Calculated properties

SrNiTeO$_6$ (space group #149), (0001) in-plane biaxial strain of +2.4% / DFT-PBEsol (remark: doubtful) / total (electronic + ionic) dielectric constant: 11.4
Sr$_2$AuO$_2$Br (space group #166) / DFT-r2SCAN / total (electronic + ionic) dielectric constant: 7.9
LuMoO$_4$Cl (space group #2), (001) in-plane biaxial strain of +2% / DFT-PBEsol / total (electronic + ionic) dielectric constant: 10.0
SrHfV$_2$O$_8$ (space group #12) / DFT-PBEsol / total (electronic + ionic) dielectric constant: 13.8
CsK$_4$ClI$_4$ (space group #71) / DFT-PBEsol / total (electronic + ionic) dielectric constant: 6.2
SnGe2SiTe8 (space group P-4) / r2SCAN+D3(BJ)-ATM (remark: doubtful) / total (electronic + ionic) dielectric constant: 12.9
RbSnP (space group #160) / DFT-PBEsol (remark: doubtful) / total (electronic + ionic) dielectric constant: 12.0
MgThN$_2$ (space group #59) / DFT-PBEsol (remark: doubtful) / total (electronic + ionic) dielectric constant: 23.1
Cd$_4$S$_2$SeTe (space group #121) / DFT-r2SCAN (remark: doubtful) / total (electronic + ionic) dielectric constant: 10.0
Ga$_2$Al$_3$N$_5$ (space group #160) / DFT-PBEsol / total (electronic + ionic) dielectric constant: 9.2
Ba$_2$Mg$_2$SeS$_3$ (space group #25) / r2SCAN+D3(BJ) / total (electronic + ionic) dielectric constant: 12.5
Cs$_2$NaRhI$_4$Br$_2$ (space group #12), in the unit cell of Rb$_2$NaRhI$_4$Br$_2$ / r2SCAN+D3(BJ) / total (electronic + ionic) dielectric constant: 7.1
BaBO3 (space group P1), at 1.5 GPa / DFT-r2SCAN / total (electronic + ionic) dielectric constant: 8.5
BaMgAsBr (space group P4/nmm) / DFT-PBEsol / total (electronic + ionic) dielectric constant: 17.3
CdZn$_5$S$_4$Se$_2$ (space group #156) / DFT-PBEsol / total (electronic + ionic) dielectric constant: 9.6
Mg$_5$S$_3$SeTe (space group #44), 2 GPa / DFT-PBEsol / total (electronic + ionic) dielectric constant: 7.0